Computed values

Within rev-vdW-DF2, NH3 adsorbed on Ru(0001) precovered with 2.9 tmm per nm² (1.02 nm² cell, tmm: trimethylenemethane) is found to have a nearest-neighbour N_ads–Ru_surf distance of 2.18 Å and a N-H bond length of the adsorbed species of 1.02 Å.